Rb₂AgFeF₆ [Fm3̄m] / r²SCAN+U / field gradient's asymmetry (F) 0.00
SrFeOsO₆ [P312] / r²SCAN+U / formation energy -1.81 eV per atom
Ca4(CN2)N2 [Pnma] / HSE06 hybrid DFT / calculated band gap 2.79 eV
Heusler Zr₂TiAl / r2SCAN meta-GGA / nearest neighbours (Zr–Al) 2.97 Å / nearest neighbours (Zr–Ti) 2.97 Å